Q: What does r²SCAN+rVV10 give for a Zn atom (bonded to 3 Cu of the surface) of the adsorbed product of the step ZnEt* → Zn* + Et* (earlier: ZnEt2 dissociates at its bond to Et) on pristine copper (111) substrate (coverage 1.14 per nm²) (remark: the product may have lower forms)?
A: The shortest bond length Zn-Cu (to the surface) is 2.40 Å, the longest bond length Zn-Cu (to the surface) is 2.43 Å and the height above the adsorbate-free surface's top heavy atom is 1.9 Å.